crystal & symmetry & case & functional & ionization potential [eV] & lab value \\
\hline
cubic BAs & F-43m & (110) surface, 11.8 Å film & DFT (PBE) & 5.09 & - \\
α-quartz SiO2 & - & (0001)-oriented surface, 5.5 Å film & WC & 8.03 & SiO2 (amorphous): ionisation energy 9.4 eV \\
O3-CoNaO2 & R-3m, No. 166 & (11-20)-oriented surface, 7.2 Å film & PBE+U & 3.46 & - \\
In2SbBi & R3m & (11-20) surface, 7.2 Å film & DFT (PBE) & 4.38 & - \\